Compound; Symmetry; System; Functional; Theoretical bandgap energy [eV]; lab value
TiSiO4; I41/amd; -; HSEsol; 4.51; -
lead(II) oxide (PbO); Pnma; -; DFT-LDA; 1.63; PbO (α-PbO litharge, tetragonal, P4/nmm): band gap 1.92 eV
Ag₂CdGeO₄; I4̄; -; HSEsol; 1.09; -
Sr₄SbBiO; I4mm; -; HSE06 hybrid DFT; 1.55; -
Al2PSb; R3m; at 4 GPa; HSE06 hybrid DFT; 0.94; -
Ru₂PtNi; Cmmm; under biaxial strain of +0.8% in the (100) plane; HSE03; 0.00; -
NbTiC; Pmmn; -; r2SCAN+rVV10; 0.00; -
CdIn₂SiO₆; R3; -; HSE06 hybrid DFT; 3.02; -